Simulation summary

CsBaInTe3 [Cmcm] by DFT-r2SCAN -> density ρ 4.60 g/cm³, formation energy with respect to competing phases 42 meV/atom, crystal binding energy relative to isolated atoms 3.28 eV per atom
BaCuZnAs₂ [Cccm] by DFT-r2SCAN -> density ρ 6.32 g/cm³, formation energy with respect to competing phases 43 meV/atom, crystal binding energy relative to isolated atoms 3.32 eV per atom, electronic density of states at the Fermi level N(EF) 0.42 per eV per atom
ZnCrF6 [R-3] by DFT-r2SCAN -> density ρ 4.02 g/cm³, formation energy with respect to competing phases -37 meV/atom, crystal binding energy relative to isolated atoms 3.97 eV per atom
defect chalcopyrite HgGa2Se4 [I-4] by r²SCAN+rVV10 -> density ρ 6.10 g/cm³, formation energy with respect to competing phases -28 meV/atom, crystal binding energy relative to isolated atoms 3.11 eV per atom; vs experiment: density = 6.18 g/cm³ (defect chalcopyrite)
SrTc₂O₆ [P3̄1m] by DFT-r2SCAN -> density ρ 5.03 g/cm³, formation energy with respect to competing phases 62 meV/atom, crystal binding energy relative to isolated atoms 5.49 eV per atom, electronic density of states at the Fermi level N(EF) 0.05 per eV per atom
CaCu₃As₂ [R3̄m] by HSE06+D3 -> density ρ 6.28 g/cm³, formation energy with respect to competing phases 165 meV/atom
Sr3Pt17Au5 [C2/m] by DFT-PBEsol -> density ρ 16.62 g/cm³, electronic density of states at the Fermi level N(EF) 0.78 per eV per atom
Sr₂Cu₂O₅ [P2/m] by DFT-PBEsol -> density ρ 5.82 g/cm³, electronic density of states at the Fermi level N(EF) 0.46 per eV per atom
SrHf2O4F2 [Pbcn] by r²SCAN+rVV10 -> density ρ 8.03 g/cm³, formation energy with respect to competing phases 85 meV/atom, crystal binding energy relative to isolated atoms 7.08 eV per atom
NiGeAs₂O₆ [R3] by r²SCAN+rVV10 -> density ρ 4.87 g/cm³, formation energy with respect to competing phases 60 meV/atom, crystal binding energy relative to isolated atoms 4.65 eV per atom
Eu₃(BO₃)₂ [R3̄] by DFT-r2SCAN -> density ρ 6.30 g/cm³, formation energy with respect to competing phases 65 meV/atom, crystal binding energy relative to isolated atoms 6.25 eV per atom, electronic density of states at the Fermi level N(EF) 0.19 per eV per atom; vs experiment: Eu3(BO3)2 (rhombohedral, R-3c): density = 6.31 g/cm³ (single crystal)
MgMnGa [Imma] by DFT-r2SCAN -> density ρ 4.91 g/cm³, formation energy with respect to competing phases -7 meV/atom, crystal binding energy relative to isolated atoms 2.78 eV per atom, electronic density of states at the Fermi level N(EF) 0.46 per eV per atom
Hf₂Ni₇ [C2/m] by DFT-PBE -> density ρ 11.03 g/cm³, formation energy with respect to competing phases 7 meV/atom, crystal binding energy relative to isolated atoms 5.58 eV per atom, electronic density of states at the Fermi level N(EF) 0.85 per eV per atom
lanthanum manganite [C2/c] by r²SCAN+U+rVV10 -> density ρ 6.71 g/cm³, electronic density of states at the Fermi level N(EF) 0.05 per eV per atom; vs experiment: LaMnO3 (phase not stated): density = 6600 kg/m³ (298 K, theoretical density from lattice constants)
Cs2GeTe3 [C2/m] by r²SCAN+rVV10 -> density ρ 4.32 g/cm³, formation energy with respect to competing phases 58 meV/atom, crystal binding energy relative to isolated atoms 2.95 eV per atom
PaCI [P4/nmm] by r²SCAN+rVV10 -> density ρ 8.31 g/cm³, formation energy with respect to competing phases -177 meV/atom, crystal binding energy relative to isolated atoms 6.28 eV per atom
FeCrO₂(OH)₂ [Pm] by r²SCAN+rVV10 -> density ρ 4.05 g/cm³, formation energy with respect to competing phases 44 meV/atom, crystal binding energy relative to isolated atoms 4.78 eV per atom
Li₂MnCrO₄ [C2/c] by DFT-r2SCAN -> density ρ 4.32 g/cm³, formation energy with respect to competing phases 15 meV/atom, crystal binding energy relative to isolated atoms 4.95 eV per atom
Ca₄Ni₃C₅ [C2/m] by DFT-r2SCAN -> density ρ 3.54 g/cm³, crystal binding energy relative to isolated atoms 5.29 eV per atom, electronic density of states at the Fermi level N(EF) 0.20 per eV per atom
Mn₄O₅(OH)₃ [Pm] by r²SCAN+U -> density ρ 4.16 g/cm³, formation energy with respect to competing phases 29 meV/atom
La2ZnNiO5 [Ima2] by r²SCAN+U -> density ρ 6.50 g/cm³, formation energy with respect to competing phases 116 meV/atom
La₂Au₂ZnGe [Pmmn], spin-restricted by DFT-r2SCAN -> density ρ 9.39 g/cm³, crystal binding energy relative to isolated atoms 4.19 eV per atom, electronic density of states at the Fermi level N(EF) 0.373 per eV per atom
LiScGe₂O₆ [C2/c] by DFT-r2SCAN -> density ρ 4.12 g/cm³, formation energy with respect to competing phases 8 meV/atom, crystal binding energy relative to isolated atoms 5.47 eV per atom
YMnFeSi₂ [I4̄m2] by DFT-r2SCAN -> density ρ 5.34 g/cm³, formation energy with respect to competing phases 0 meV/atom, crystal binding energy relative to isolated atoms 4.88 eV per atom, electronic density of states at the Fermi level N(EF) 0.21 per eV per atom
K2NaWF6 [Fm-3m] by DFT-r2SCAN -> density ρ 4.32 g/cm³, crystal binding energy relative to isolated atoms 4.37 eV per atom
dititanium nitride [P3̄m1] by DFT-r2SCAN -> density ρ 4.93 g/cm³, crystal binding energy relative to isolated atoms 6.15 eV per atom, electronic density of states at the Fermi level N(EF) 0.75 per eV per atom; vs experiment: Ti2N (P42/mnm): density = 4.91 g/cm³ (X-ray density)
C₆H₄O₂S₂ [P1̄] by r²SCAN+D4 -> density ρ 1.65 g/cm³, formation energy with respect to competing phases 304 meV/atom
Lu₂OsIr₃B₄ [C2] by DFT-r2SCAN -> density ρ 13.46 g/cm³, crystal binding energy relative to isolated atoms 7.01 eV per atom, electronic density of states at the Fermi level N(EF) 0.40 per eV per atom
MoFeB [Pnma] by DFT-r2SCAN -> density ρ 8.57 g/cm³, crystal binding energy relative to isolated atoms 5.83 eV per atom, electronic density of states at the Fermi level N(EF) 0.496 per eV per atom
Li₇Si₂ [C2/m] by DFT-PBE -> density ρ 1.28 g/cm³, crystal binding energy relative to isolated atoms 2.45 eV per atom, electronic density of states at the Fermi level N(EF) 0.27 per eV per atom; vs experiment: Li7Si2 (Pbam): density = 1.292 g/cm³
MgNi₂Bi [Fm3̄m] by DFT-r2SCAN -> density ρ 9.34 g/cm³, crystal binding energy relative to isolated atoms 3.28 eV per atom, electronic density of states at the Fermi level N(EF) 0.445 per eV per atom
Ag2Se [F-43m] by DFT-PBE -> density ρ 1.57 g/cm³, formation energy with respect to competing phases 192 meV/atom, crystal binding energy relative to isolated atoms 2.46 eV per atom; vs experiment: Ag2Se (P212121): density = 8.19 g/cm³, cohesive energy = 2.91 eV per atom (heats of formation)